DFT results

According to r2SCAN+rVV10, the reaction hexyne → C6H10(CH3)* (in which the surface's Si-C bond parts, with what it took from the surface in brackets; hexyne = 3-hexyne) on methylated amorphous SiO2 with 2.8 Si-CH3/nm² and 1.4 OH/nm² (model of SiOCH) (lateral cell area: 1.45 nm²) (remark: one patch of a glass that a learned potential made; the slab may have a lower form) has a C-Si distance at the transition state (a bond that the reaction forms) of 1.96 Å, a C-C distance at the transition state (a bond that the reaction forms) of 2.01 Å, a Si-C distance at the transition state (a bond that the reaction breaks) of 2.00 Å and a lower bound on the transition state's imaginary frequency of 565 cm-1.